Formula  Case  Theory  Remark  Result
α-cristobalite SiO2(101) with 4.9 single silanols per nm²  band of the bend of OH bonded to Hf and Si (one mode per cell) at the reacting site after the step O-H* + HfBr4 → O-HfBr3* + HBr, 1.6 nm² cell  GGA-PBEsol  not checked against measurements; the product may have lower forms  infrared intensity (per cell, field normal to the surface) 110 km/mol
ferroelectric LiNbO3  Ge(Nb), under the most favourable growth conditions for the dopant, Δμ_Ge = -3.27 eV and Δμ_Nb = -7.58 eV relative to the elemental phases  r²SCAN with HSE06 band edges  not checked against measurements  formation energy with Fermi level at valence band top (charge +3) -1.50 eV; formation energy with Fermi level at valence band top (charge +2) -0.16 eV; formation energy with Fermi level at valence band top (charge +1) 1.29 eV; formation energy with Fermi level at valence band top (charge 0) 2.42 eV; formation energy with Fermi level at valence band top (charge -1) 3.64 eV; formation energy with Fermi level in mid gap 1.12 eV
gas-phase dissociative ionization e⁻ + PH(tBu) → PH + tBu⁺ + 2 e⁻  -  CCSD(T)//ωB97X-D3(BJ)  not checked against measurements  thermochemical threshold energy at 0 K 9.40 eV
YF3 (010)  reaction Y* + F* + HI(g) → YI* + HF(g) at a top Y atom (originally bonded to 8 F), 1.66 nm² surface cell  RPBE//r²SCAN+rVV10  not checked against measurements  reaction energy of the ligand's uptake 0.48 eV